Within LDA, a substitutional bismuth impurity at the tellurium site (site 6 of 7) in Nb2W2SeTe7 (space group #156) (1 out of 21) (remark: doubtful: it includes the strain energy of another functional's geometry) is found to have a substitution energy of 1.4 eV.
Within MACE-MPA-0 (machine-learned potential), a substitutional cadmium impurity at the gold site in AuSb2S2 (space group #2) (1 out of 6) (remark: doubtful: it includes the strain energy of another functional's geometry) is found to have a substitution energy of 0.3 eV.
Pd substituting for Sn in SnS2 (space group I41/amd) (1 in 8) was studied in LAK (remark: doubtful: it includes the strain energy of another functional's geometry), where its substitution energy equals 0.8 eV.
A substitutional zinc impurity at the gallium site (site 1 of 3) in InGa3Te4 (space group #186) (1 out of 18) was studied in HSE06+D3(BJ) (remark: doubtful: it includes the strain energy of another functional's geometry), where its substitution energy equals 0.5 eV.
Within r²SCAN, Pb substituting for Bi in BaPd4Bi2 (space group P42/mnm) (1 in 8) is found to have a substitution energy of 0.2 eV.
Within SOGGA, a substitutional arsenic impurity at the sulfur site in NaLiH2S2 (space group #5) (1 out of 8) is found to have a substitution energy of 2.9 eV.
A substitutional lutetium impurity at the vanadium site in L12 VPd3 (1 out of 8) was studied in GGA-PBEsol, where its substitution energy equals -2.5 eV.
Within LDA, a substitutional nickel impurity at the cobalt site in Sc3CoIn (space group #194) (1 out of 6) (remark: doubtful: it includes the strain energy of another functional's geometry) is found to have a substitution energy of 0.0 eV.
Within MACE-MPA-0 (machine-learned potential), a substitutional silicon impurity at the carbon site (5-fold site) in Ti2Al2Hf2C5 (space group #166) (1 out of 15) (remark: doubtful: the cells may differ in a second way, such as a distortion that only some of them made, so their differences needn't come from the stated change) is found to have a substitution energy of 1.1 eV.
Within PBEsol+D3(BJ), a substitutional fluorine impurity at the oxygen site in Ba2CdPoO6 (space group #225) (1 out of 24) (remark: doubtful: it includes the strain energy of another functional's geometry) is found to have a substitution energy of -2.4 eV.
Within PET-OMAD-S (machine-learned potential), a substitutional copper impurity at the zinc site in TaRh2Zn (space group #139) (1 out of 8) is found to have a substitution energy of 0.5 eV.
Within MACE-MPA-0 (machine-learned potential), Ni substituting for Sn in L12 Pt3Sn (space group Pm-3m) (1 in 8) is found to have a substitution energy of 1.7 eV.